DFT results

1. HgPd₅As (P4/mmm), Co-for-Pd substitution (12-fold site), 1 in every 20 substituted: r2SCAN+rVV10 substitutional energy 0.92 eV
2. La₅Ca (P4/mmm), Zr-for-Ca substitution, 1 in every 4 substituted: optB88-vdW (remark: doubtful: it includes the strain energy of another functional's geometry) substitutional energy 0.79 eV
3. inverse Heusler AlCoFe₂, Si-for-Al substitution, 1 in every 8 substituted: DFT-PBEsol substitutional energy -0.77 eV
4. Pt2Ge (P31m), Be substituting for Ge (site 1 of 2), 1 in 9: DFT-HSE06 substitutional energy -0.10 eV
5. Nb5Si3 (Fmmm), V substituting for Nb (4-fold site), 1 in 20: DFT-HSE06 substitutional energy 0.06 eV
6. Mg2C3 (Pnnm), Au substituting for Mg, 1 in 12: PBEsol+D3(BJ) (remark: doubtful: it includes the strain energy of another functional's geometry) substitutional energy 3.53 eV
7. GaIr₅Mg₂B₂ (P4/mbm), Au-for-Ir substitution (4-fold site), 1 in every 20 substituted: DFT-HSE06 (remark: doubtful: it includes the strain energy of another functional's geometry) substitutional energy 1.90 eV
8. Nb₂TaV₃C₆ (P-1), W-for-Nb substitution, 1 in every 4 substituted: DFT-PBEsol substitutional energy 1.30 eV
9. Pd₆YSb (P4/mmm), Pb-for-Sb substitution, 1 in every 4 substituted: PET-OMat-S (machine-learned potential) substitutional energy 0.30 eV
10. NiHf₂Si₃ (Fmmm), Ge-for-Si substitution (site 1 of 2), 1 in every 18 substituted: DFT-PBEsol substitutional energy 0.64 eV
11. NiZr₅Sb₃ (P6₃/mcm), Co-for-Ni substitution, 1 in every 4 substituted: r2SCAN+rVV10 substitutional energy 0.66 eV
12. RhF3 (Fd-3m), Br substituting for F, 1 in 24: DFT-r2SCAN (remark: doubtful: two programs disagree under PBEsol) substitutional energy 1.78 eV
13. Ag₃RbSe₂ (P-3m1), As-for-Se substitution, 1 in every 12 substituted: DFT-PBEsol substitutional energy 1.93 eV
14. PtIrSi (F-43m), Bi-for-Si substitution, 1 in every 8 substituted: DFT-HSE06 substitutional energy 4.42 eV
15. GeSiC₃ (Cm), B-for-C substitution (site 6 of 6), 1 in every 18 substituted: rSCAN (remark: doubtful: it includes the strain energy of another functional's geometry) substitutional energy -2.49 eV
16. RhPt6Au (P4/mmm), Zn substituting for Au, 1 in 4: MACE-MPA-0 (machine-learned potential) substitutional energy -1.57 eV